crystal, symmetry, functional, theoretical energy gap [eV]
C10H7BF2, P21/c, HSE06 hybrid DFT, 3.29